Simulation summary

orthorhombic HfWB₂ (space group Amm2) (wavelength: 633, thickness: 10) was studied in GGA-PBEsol, where its CIELAB b* equals 9, its CIE 1976 a,b chroma equals 9, its fraction of incident solar radiation absorbed by a flat surface equals 43 %, its visible light transmission (VLT) at 10 nm film thickness equals 22 %, its width of the photon-energy interval showing hyperbolic behaviour equals 0.00 eV and its difference in reflectivity between polarization directions at a wavelength of 633 nm equals 10 points. tetragonal BaZnSb₈ (space group P4/nmm) (wavelength: 633, thickness: 10) was studied in GGA-PBEsol, where its CIELAB b* equals 10, its CIE 1976 a,b chroma equals 10, its fraction of incident solar radiation absorbed by a flat surface equals 16 %, its visible light transmission (VLT) at 10 nm film thickness equals 30 %, its width of the photon-energy interval showing hyperbolic behaviour equals 0.48 eV and its difference in reflectivity between polarization directions at a wavelength of 633 nm equals 4 points. cubic CaScPt₂ (space group Fm3̄m) (wavelength: 633, thickness: 10) was studied in GGA-PBEsol, where its CIELAB b* equals 17, its CIE 1976 a,b chroma equals 17, its fraction of incident solar radiation absorbed by a flat surface equals 34 %, its visible light transmission (VLT) at 10 nm film thickness equals 42 %, its width of the photon-energy interval showing hyperbolic behaviour equals 0.00 eV and its difference in reflectivity between polarization directions at a wavelength of 633 nm equals 0 points. hexagonal Cs₂Pd₃Bi₃ (space group P6̄m2) (wavelength: 633, thickness: 10) was studied in r2SCAN+rVV10, where its CIELAB b* equals -8, its CIE 1976 a,b chroma equals 11, its fraction of incident solar radiation absorbed by a flat surface equals 58 %, its luminous transmittance T_lum at a film thickness of 10 nm equals 45 % and its width of the photon-energy interval showing hyperbolic behaviour equals 0.00 eV. rhombohedral Rb₂C₆H (space group R3̄m) (wavelength: 1064, thickness: 10) was studied in GGA-PBE, where its CIELAB b* equals 56, its CIE 1976 a,b chroma equals 64, its fraction of incident solar radiation absorbed by a flat surface equals 54 %, its visible light transmission (VLT) at 10 nm film thickness equals 97 %, its width of the photon-energy interval showing hyperbolic behaviour equals 1.28 eV and its difference in reflectivity between polarization directions at a wavelength of 1064 nm equals 84 points. BaNi2Sb2 (space group I4/mmm) (wavelength: 633, thickness: 10) was studied in GGA-PBEsol, where its CIELAB b* equals 4, its CIE 1976 a,b chroma equals 10, its fraction of incident solar radiation absorbed by a flat surface equals 49 %, its visible light transmission (VLT) at 10 nm film thickness equals 45 %, its width of the photon-energy interval showing hyperbolic behaviour equals 0.00 eV and its difference in reflectivity between polarization directions at a wavelength of 633 nm equals 14 points. Within r²SCAN, trigonal Sn₂As₁₂P₇ (space group P3̄) (wavelength: 633, thickness: 10) is found to have a CIELAB b* of -2, a CIE 1976 a,b chroma of 2, a fraction of incident solar radiation absorbed by a flat surface of 57 %, a visible light transmission (VLT) at 10 nm film thickness of 26 %, a width of the photon-energy interval showing hyperbolic behaviour of 0.00 eV and a difference in reflectivity between polarization directions at a wavelength of 633 nm of 9 points. Within GGA-PBEsol, hexagonal NaAu (space group P6₃/mmc) (wavelength: 633, thickness: 10) is found to have a CIELAB b* of 15, a CIE 1976 a,b chroma of 15, a fraction of incident solar radiation absorbed by a flat surface of 29 %, a visible light transmission (VLT) at 10 nm film thickness of 54 %, a width of the photon-energy interval showing hyperbolic behaviour of 0.09 eV and a difference in reflectivity between polarization directions at a wavelength of 633 nm of 52 points.